compound  system  functional  remark  net Mo growth per cycle (200 °C) [atoms/nm²]
two-step (AB) thermal ALD of Mo on single-crystal Mo(110), A = Mo(CH2CHCHCH2)3, B = (CH3)3CNH2  doses: 10 Pa for 2 s then 100 Pa for 10 s, with 5 s purges  a mean-field microkinetic model on rev-vdW-DF2 (worse than guessing on published processes)  this model missed its lab check; the precursor already loosens a ligand as it lands; the model has no sink for the precursor's carbon, so any that stays limits growth; no growth of Mo, with solid MoC favoured; that may be false, as this functional puts deposition too far uphill  0.00